Simulation summary

[r2SCAN+rVV10] C32H22F10N2O6 in P-1: N 2p orbital occupancy per atom = 3.6, band center ε_2p − E_VBM of occupied N states = -6.08 eV, F 2p orbital occupancy per atom = 5.2, band center ε_2p − E_VBM of occupied F states = -6.51 eV
[r2SCAN+rVV10] BiMg2Na2As in P4mm: Bi 6s orbital occupancy per atom = 1.8, band center ε_6s − E_VBM of occupied Bi states = -10.33 eV, Bi 6p orbital occupancy per atom = 4.8, band center ε_6p − E_VBM of occupied Bi states = -1.71 eV, As 4s orbital occupancy per atom = 1.8, band center ε_4s − E_VBM of occupied As states = -10.20 eV
[DFT-r2SCAN] Sc6Si2TeSe3 in C2/m: Sc 3d orbital occupancy per atom = 1.9, mean energy of the filled scandium 3d states measured from the Fermi level = -2.79 eV, Si 3p orbital occupancy per atom = 3.4, mean energy of the filled silicon 3p states measured from the Fermi level = -2.07 eV, Te 5s orbital occupancy per atom = 1.7, mean energy of the filled tellurium 5s states measured from the Fermi level = -12.66 eV
[r2SCAN+U+rVV10] FeRb3Cl5 in I422: Rb 4p orbital occupancy per atom = 6.0, band center ε_4p − E_VBM of occupied Rb states = -9.65 eV, Fe 3d orbital occupancy per atom = 6.2, band center ε_3d − E_VBM of occupied Fe states = -3.64 eV, Cl 3p orbital occupancy per atom = 5.7, band center ε_3p − E_VBM of occupied Cl states = -2.24 eV